First-principles data

At the harmonic transition-state theory on r²SCAN+rVV10//rev-vdW-DF2 level, the reaction Al(CH2CHCH2)(N(CH3)2)* → Al(N(CH3)2)* + CH2CHCH2* on Al/Ir-terminated IrAl(110) (remark: the same calculation in rev-vdW-DF2 missed its lab check on barriers) shows a log10 of the forward rate coefficient in s⁻¹ at 200 °C of 10.0, a log10 of the forward rate coefficient in s⁻¹ at 300 °C of 10.7, a log10 of the forward rate coefficient in s⁻¹ at 400 °C of 11.3 and a 300 °C reverse rate constant per site at unit coverages, log10(k/s⁻¹) of 5.1.

According to harmonic transition-state theory on rev-vdW-DF2, the reaction Mo((CH3)3CN)2(N(CH3)2)(NH)* → Mo((CH3)3CN)2(HN(CH3)2)N* on Mo/N-terminated β-Mo2N(001) (remark: this method missed its lab check on barriers; the program warned about an electronic state; a much lower path may exist) has a log10 of the forward rate coefficient in s⁻¹ at 200 °C of -7.9, a log10 of the forward rate coefficient in s⁻¹ at 300 °C of -4.1, a log10 of the forward rate coefficient in s⁻¹ at 400 °C of -1.4 and a log10 k_r (s⁻¹) for the reverse reaction at 300 °C of 7.2.

At the harmonic transition-state theory on r²SCAN+rVV10//rev-vdW-DF2 level, the reaction acac* + HI* → Hacac* + I* on Ir(111) (Hacac: acetylacetone (enol), acac: acetylacetonate) (remark: the same calculation in rev-vdW-DF2 missed its lab check on barriers; the path may rise further; only an estimate, as no saddle converged) shows a log₁₀(k_1/s⁻¹), forward step, per site with θ = 1 for each adsorbed reactant, T = 200 °C of 5.3, a log₁₀(k_1/s⁻¹), forward step, per site with θ = 1 for each adsorbed reactant, T = 300 °C of 6.6, a log₁₀(k_1/s⁻¹), forward step, per site with θ = 1 for each adsorbed reactant, T = 400 °C of 7.5 and a 300 °C reverse rate constant per site at unit coverages, log10(k/s⁻¹) of -7.8.

According to harmonic transition-state theory on r²SCAN+rVV10//rev-vdW-DF2, the reaction Al(acac)* → Al* + acac* on Al-terminated θ-CuAl2(001) (acac: acetylacetonate) (remark: the same calculation in rev-vdW-DF2 missed its lab check on barriers; the surface itself rearranges; DFT didn't follow the whole path) has a log10 of the forward rate coefficient in s⁻¹ at 200 °C of 5.2, a log10 of the forward rate coefficient in s⁻¹ at 300 °C of 6.6, a log10 of the forward rate coefficient in s⁻¹ at 400 °C of 7.6 and a 300 °C reverse rate constant per site at unit coverages, log10(k/s⁻¹) of 2.6.